Calculated properties

With rev-vdW-DF2//r2SCAN+rVV10, we obtain for the reaction NH2* + H2O2 → OOH* + NH3 (surface group's replacement) on NH2/H-terminated GaN(10-10) (one NH2 per surface Ga, one H per surface N) (0.99 nm² cell) (remark: not checked against measurements) an E_ads before reaction (negative = bound) of -0.82 eV, a final-state energy with the by-product desorbed, referenced to the isolated reactants of -0.52 eV, a reaction energy at the best site found, after byproduct desorption and relative to the separated reactants of -0.78 eV and an energy of the adsorbed products relative to the separated reactants, prior to desorption of -0.01 eV.
Calculations on Ge on Mo's site in Mo3Al (Pm-3n) (rich limits set by the pure elements or spontaneous vacancies, ignoring other compounds) with RPBE on r2SCAN geometries (remark: not checked against measurements) yield a heat of solution of bulk germanium at the Mo-rich limit of 1.56 eV and a heat of solution of bulk germanium at the Al-rich limit of 1.26 eV.
With r2SCAN, we obtain for Si substituting for Ru in amorphous Ru80P20 (mean over sites) (remark: not checked against measurements; a learned potential made the glass; sites were chosen for an easy hop of the host's atom) an E_b(solute–V_Ru), neighbouring pair, positive for attraction of 0.15 eV and a vacancy-mediated migration barrier into an adjacent Ru vacancy of 0.68 eV.
With transition-state theory on HSE06-D3(BJ)//r2SCAN+rVV10, we obtain for the reaction O-H* + Ta(NMe2)5 → O-Ta(NMe2)4* + HNMe2 (first ligand exchange) on hydroxylated monoclinic ZrO2(-111), with 4.5 bridging OH per nm² (1.33 nm² cell) (remark: r2SCAN+rVV10 missed its lab check on barriers) a log10 surface reaction rate constant (s⁻¹, from the adsorbed state, 100 °C) of 10.0, a log10 surface reaction rate constant (s⁻¹, from the adsorbed state, 200 °C) of 10.5, a log10 surface reaction rate constant (s⁻¹, from the adsorbed state, 300 °C) of 10.9 and a log10 surface reaction rate constant (s⁻¹, from the adsorbed state, 400 °C) of 11.1.
With r2SCAN + T-matrix, we obtain for sodium on the tin site (Na_Sn) in rutile tin(IV) oxide (#136) (charge -3) (remark: not checked against measurements; the defect's scattering is probably a little low; a charged defect's resonance can depend on the cell's size; the change in the bonds probably reaches beyond the atoms calculated) a lowest phonon scattering resonance frequency (sharp or broad) from phase-shift analysis of 3.0 THz.
Calculations on the band of the Si-H stretch of SiH bonded to two Cl and Ge (one mode per cell) at the reacting site after the step SiHCl3(g) → SiHCl2* + Cl* (at two bonded surface atoms (bare Ge and bare Ge)) on otherwise H-covered Si(110) (1.3 nm² cell) with PBEsol (remark: the product may have lower forms) yield a ν̃_harm of 2166 cm^-1.
With HSE06 on r2SCAN geometries, we obtain for an O atom (bonded to 3 In and 1 Zn at 2.07 to 2.20 Å) in amorphous InZnO_x (In/Zn = 2/1) (defect-free, quenched sample 3) (remark: such values missed their lab check; a learned potential made the glass) a ¹⁷O quadrupole coupling constant (C_Q) of -2.92 MHz.
Calculations on an ordered monolayer of the carboxylic acid C5H10O2 (R-COOH → RCOO* + H*, R = butyl, H* on a surface anion) on clean hexagonal La2O3(0001) (4.99 molecules per nm², 2 per cell) with rev-vdW-DF2 (remark: includes a rearrangement of the surface) yield a number of gauche defects in the chains of 0 per cell, an average number of bonds formed with the substrate of 4 per molecule and a mean molecule–substrate oxygen–lanthanum bond distance of 2.70 Å.
Calculations on one F atom on free-standing monolayer 1H-MoS2 with two S vacancies, one in each face and as close as they can be with transition-state theory on HSE06-D3(BJ) on r2SCAN+rVV10 geometries (remark: not checked against measurements; bonds of the sheet break open; only between two bound sites, not for getting free; leaving the opening costs more; rough, by a factor of ten or more; no tunnelling) yield a log₁₀(k/s⁻¹) for through-sheet barrier crossing from the landing site at 25 °C of -15.0 and a log₁₀(k/s⁻¹) for through-sheet barrier crossing from the landing site at 400 °C of 0.5.
With r2SCAN+rVV10//rev-vdW-DF2, we obtain for the reaction HfCp2Cl2* → HfCp2Cl* + Cl* on Si-terminated HfSi(210) (axes b < c < a) (remark: the same calculation in rev-vdW-DF2 missed its lab check; the top lies below the separated reactants or products) an E_TS − E_IS, with the adsorbed reactant as initial state of 0.09 eV and an E_a,app (from the gas-phase reactant) of -2.00 eV.
Calculations on an O atom (bonded to 3 Ga; 3.12 Å from the defect) at interstitial H (charge -1; as a hydroxyl; nearest metals Ga at 2.4 Å, Ga at 2.5 Å, Zn at 2.8 Å, Ga at 2.9 Å and Ga at 3.0 Å) in amorphous GaZnO_x (Ga/Zn = 5/1) with LAK on r2SCAN geometries (remark: such values missed their lab check; a learned potential made the glass; metals trap two of the electrons; includes a lasting rearrangement of the glass) yield a ¹⁷O quadrupole coupling constant (C_Q) of 5.76 MHz.
With r2SCAN+rVV10 + harmonic transition-state theory on rescaled rev-vdW-DF2 geometries and vibrations, we obtain for outward diffusion of O at the stepped Ru(10-15) surface (the most weakly bound atom of an adsorbed layer of 14.8 O atoms/nm² (15 per cell), with the others left on the surface, from its most stable site 2.15 to 4.3 Å deep to that up to 2.15 Å deep) (remark: not checked against measurements) a log₁₀(k/s⁻¹) at 200 °C of -3.1, a log₁₀(k/s⁻¹) at 300 °C of -0.3 and a log₁₀(k/s⁻¹) at 400 °C of 1.7.
Calculations on vacancy-mediated migration of iridium in molybdenum (#229) (on Mo's site, paired with a vacancy of Mo) with r2SCAN (remark: this method missed its lab check on differences between solutes) yield an activation energy of diffusion with equilibrium vacancies of 3.79 eV and a diffusion activation energy at constant vacancy concentration of 0.68 eV.
Calculations on Si migration by the vacancy mechanism in Ru2Al3 (I4/mmm) (starting from Si on Ru's site and a vacancy of Ru, whose lowest pair has Si moved to Al's site, rich limits set by the pure elements or spontaneous vacancies, ignoring other compounds) with r2SCAN (remark: this method missed its lab check; may not be converged with the cell's size; an upper bound; diffusion in real samples may be far faster) yield a diffusion activation energy at the equilibrium vacancy concentration under Ru-rich conditions of 4.65 eV and a diffusion activation energy at the equilibrium vacancy concentration under Al-rich conditions of 2.73 eV.
Calculations on the barium–carbon complex (Ba_Hf–C_O) in monoclinic hafnium dioxide (charge +2, on the O site with 3 Hf at 2.04 to 2.14 Å, atom: C with 2 O at 1.30 to 1.33 Å and 2 Hf at 2.39 to 2.65 Å, part of the defect) with r2SCAN ΔSCF (remark: such values missed their lab check; less sure, as charge may have moved towards the hole) yield a C 1s binding energy minus that of interstitial carbon in charge state +4 of -3.35 eV and a core-hole screening contribution to the C 1s binding-energy shift with respect to the carbon interstitial with charge +4 of -0.59 eV.
With r2SCAN ΔSCF on r2SCAN+rVV10 geometries, we obtain for a C atom (in C2H5Cl3W; bonded to 2 H, C and W) of the adsorbed product of the step O-WCl4* + BEt3 → O-WEtCl3* + BEt2Cl (earlier: WCl5 binds at O-H and loses Cl as HCl) on α-cristobalite SiO2(101) with 4.9 single silanols per nm² (coverage 0.61 per nm²) (remark: not checked against measurements; the product may have lower forms) a core-level C 1s binding-energy shift (relative to C bonded to 3 H and C in gaseous BEt3) of -0.52 eV, an initial-state part of the C 1s shift (relative to C bonded to 3 H and C in gaseous BEt3) of 1.05 eV and a final-state (screening) part of the C 1s shift (relative to C bonded to 3 H and C in gaseous BEt3) of -1.57 eV.
With r2SCAN ΔSCF on r2SCAN+rVV10 geometries, we obtain for a surface Zn atom (bonded to 3 S, and to Cl of the adsorbate; 2.0 Å below the adsorbate-free surface's top heavy atom) beside reacted HCl (split into Cl (on Zn) and H (on S)) on zinc-blende ZnS(110) with one H2S per outermost Zn, two thirds intact and one third as SH + H (coverage 0.82 per nm²) (remark: its lab check passed, but had no case like this; the surface is metastable, as it has a lower form; its calibration, in a metal, may not carry over; other products may be lower) a binding energy E_b of the zinc 2p3/2 level with respect to the vacuum level of the surface without adsorbates (calibrated to one measured line) of 1026.36 eV.
Calculations on a single B atom on a pristine freestanding 1H-WS2 monolayer (at a site where it displaces an atom of the sheet) with r2SCAN+rVV10 (remark: bonds of the sheet break open) yield a d_⊥ from the sheet midplane of 1.36 Å, a radial distance from the surface normal through the defect centre of 1.56 Å, a closest B···S contact distance between guest and sheet of 1.69 Å and a closest B···W contact distance between guest and sheet of 2.22 Å.
Calculations on an O vacancy decorated with 2 H near the interface of Al2O3 on an As-terminated GaAs(001) substrate (1.8 Å into the amorphous Al2O3 from interface 1, the upper As-terminated (001) face of GaAs against Al2O3) with HSE06 (remark: one site in one model; shallow levels aren't counted) yield a charge state with the lowest formation energy at every Fermi level in the GaAs gap of 0.00 e.
Calculations on the gallium–silicon complex (Ga_Ge–Si_Ge) in rutile germanium oxide (#136) (charge -1, atom: O with 1 Si at 1.75 Å, 1 Ge at 1.87 Å and 1 Ga at 1.95 Å, 1.8 Å from the defect) with HSE06 ΔSCF on r2SCAN geometries (remark: such values missed their lab check) yield a change in oxygen 1s binding energy from its perfect-crystal value of -0.72 eV.
Calculations on the etch step COF2(g) → COF (on 1 Al and 1 O) + F (on 1 Al), with the surface's Al-Al, Al-O and Al-O parted (COF2 breaking its C-F bond) on bare (0001) surface of α-Al2O3 (1.37 nm² cell) with transition-state theory on r2SCAN+rVV10 (remark: not checked against measurements; a higher saddle may lie on the way; a lower path may exist) yield a log base 10 of the number of barrier crossings per second per open site from the gas at 600 °C and 1 Torr of 4.0, a log10 of the elementary-step rate constant in s⁻¹ from the adsorbed state at T = 25 °C of 5.6, a log10 of the elementary-step rate constant in s⁻¹ from the adsorbed state at T = 250 °C of 8.4 and a log10 of the elementary-step rate constant in s⁻¹ from the adsorbed state at T = 600 °C of 10.0.
Calculations on an ordered monolayer of the carboxylic acid C7HF5O2 (R-COOH → RCOO* + ½ H2, R = pentafluorophenyl) on uncoated TiN(100) substrate with BEEF-vdW on rev-vdW-DF2 geometries (remark: not checked against measurements; a small difference, which magnifies errors) yield an energy change per molecule added on taking the packing density from 2.80 to 3.20 per nm² (negative if energy is released) of -2.5 eV and an energy change per molecule added on taking the packing density from 3.20 to 3.74 per nm² (negative if energy is released) of -3.5 eV.
With ωB97M-V//r2SCAN+rVV10 with a CCSD(T) cluster correction, we obtain for the reaction Si-H* + SiCl4 → Si-SiCl3* + HCl (ligand exchange on a hydrogen-ended surface) on H-terminated Si0.5Ge0.5(100)-(2×1) with one H per dimer atom (1.22 nm² cell) (remark: not checked against measurements; one random arrangement of the alloy) an activation barrier relative to the adsorbed state of 2.19 eV, an E_TS relative to separated reactants of 1.81 eV, an E_b,rev referenced to the adsorbed products of 1.62 eV and a max(E_j − E_i) over all states i and later states j of the reaction path, including the desorbed state of 2.19 eV.
With r2SCAN+rVV10, we obtain for the reaction H2O(g) → OH* + H* (dissociative adsorption; OH goes to the In atom and H to the As atom) at two bonded surface atoms (bare In and bare As) on clean (110) surface of InAs (1.57 nm² cell) a d(O–In) at the TS (bond formed) of 2.08 Å, a d(H–As) at the TS (bond formed) of 1.65 Å, a transition-state interatomic distance of the O–H bond broken in the reaction of 1.55 Å and a lower bound on ν‡ (imaginary mode, absolute value) of 502 cm^-1.
Calculations on an O atom (bonded to 2 In and 1 Zn; 2.94 Å from the defect) at an O vacancy with one H 2.4 Å away (charge -1; as H on metal; the missing O was bonded to 2 Ga and 1 Zn; the metals nearest to the vacant site are Zn at 1.4 Å, Ga at 1.4 Å, Ga at 2.0 Å, Zn at 3.4 Å and Zn at 3.7 Å) in amorphous InGaZnO4 (cooled at 3 K/ps) with r2SCAN (remark: not checked against measurements; a learned potential made the glass; it may ionize in a larger cell; metals trap two of the electrons, and in HSE06 such forms are almost never as stable as charge +1; without the cell's charged background, about 0.2 eV higher per unit of positive charge; with the core hole its sign may differ) yield an initial-state contribution to the O 1s binding energy shift from the average over O atoms in the defect-free film of -0.53 eV and an initial-state ΔBE(O 1s) vs. the same atom without the defect of 0.07 eV.
Calculations on one Cd atom on free-standing pristine monolayer GaS with RPBE on r2SCAN+rVV10 geometries (remark: the same calculation in r2SCAN+rVV10 missed its lab check) yield a binding energy at the most stable site, relative to the free atom (positive = bound) of -0.14 eV and a transition-state energy relative to the isolated atom, for passage through the sheet of 3.80 eV.
With rev-vdW-DF2, we obtain for solid Cd(C8H18O4)(hfac)2 (C8H18O4 has SMILES COCCOCCOCCOC) (molecular crystal, space group Pna21, 4 formula units per primitive cell) (remark: this method missed its lab check on differences between like compounds; melting and decomposition are ignored; this method overstates metal-organics' vapor pressures, on average over tenfold; a very soft mode may overstate the entropy and pressure; this functional's sublimation energies depend on the pseudopotentials) a log10 of the vapor pressure in Pa at 25 °C of -3.6, a log10 of the vapor pressure in Pa at 75 °C of -0.4, a log10 of the vapor pressure in Pa at 125 °C of 2.0, a log10 of the vapor pressure in Pa at 175 °C of 3.9 and a temperature at which the vapour pressure of the solid reaches 1 Torr of 401 K.
With PBEsol, we obtain for S migration by the vacancy mechanism in zinc-blende GaP (F-43m) (path: the lowest for long-range travel, on P's site, paired with a vacancy of P, charge -2) (remark: a rival form or path lies close; not checked against measurements) a minimum eigenvalue of ΔP_ij = P_ij(saddle) − ⟨P_ij(ground state)⟩, averaged over orientations, P being the elastic dipole tensor (positive for expansion) of -18.6 eV, an intermediate principal value of the saddle-point elastic dipole tensor relative to the orientation-averaged ground state (positive = expansive) of 7.5 eV and a largest eigenvalue of ΔP_ij = P_ij(saddle) − ⟨P_ij(ground state)⟩ averaged over orientations (positive for lattice expansion) of 9.4 eV.
With rev-vdW-DF2, we obtain for a bilayer of boron phosphide on WSSe (S-W-Se from the bottom) in AbA Ac stacking (sites lettered from the bottom, anions in capitals, strained to a common lattice) (remark: not checked against measurements) an electrostatic potential offset between vacuum plateaus (top minus bottom) of 796.6 mV.
Calculations on the reaction Fe(CH3)* + F* + Al(CH3)3(g) → Fe(CH3)2* + AlF(CH3)2(g) at a top Fe atom (originally bonded to 5 F) on FeF3(01-12) at its fivefold site (1.33 nm² cell) with r2SCAN+rVV10 (remark: not checked against measurements; a state may be metastable; its electronic state is in doubt) yield a ligand uptake energy (negative = exothermic) of -0.10 eV.
With CCSD(T)//PBE0-D3(BJ), we obtain for the gas-phase reaction Cu(OEt) → Cu + OEt (remark: not checked against measurements; the program warned about an electronic state) a bond strength as the dissociation enthalpy at T = 298 K of 266.9 kJ mol⁻¹.
With rev-vdW-DF2//r2SCAN+rVV10, we obtain for the reaction Al(dmae)* + 2 F* → Al vacancy + AlF2(dmae)(g) (dmae = 2-dimethylaminoethoxide) at a top Al atom (originally bonded to 5 F) on α-AlF3(01-12) at its fivefold site (1.92 nm² cell) (remark: not checked against measurements) an energy to desorb the etch product of 4.77 eV.